Calculated properties

| Compound | Case | Method | Average Al–N bond length [Å] | Average Al–C bond length [Å] | Shortest intermolecular C···H distance [Å] | Smallest intermolecular H–H separation [Å] | Smallest intermolecular C–C separation [Å] |
|---|---|---|---|---|---|---|---|
| solid Al2(C8H15N2)2(Me)4 (C8H15N2 has SMILES CC(C)(C)N=C1CCC[N-]1) | molecular solid, P21/c, 4 f.u. per primitive cell | rev-vdW-DF2 | 1.949 | 1.994 | 2.64 | 2.18 | 3.57 |